A surface Hf atom (bonded to 6 O, and to Cl of the adsorbate; 1.7 Å below the adsorbate-free surface's top heavy atom) beside the adsorbed product of the step O-H* + O-HfCl3* → (O)2HfCl2* + HCl (earlier: HfCl4 binds at O-H and loses Cl as HCl) on OH-terminated m-HfO₂(1̄11) (terminal OH: 2.3 nm⁻², bridging OH: 2.3 nm⁻²) (coverage 0.76 per nm²) was studied in HSE06 ΔSCF on r2SCAN+rVV10 geometries (remark: its lab check passed, but had no case like this; the product may have lower forms; less sure for a transition metal in a compound), where its core-level Hf 4f7/2 binding-energy shift (relative to the substrate's own line) equals 0.39 eV.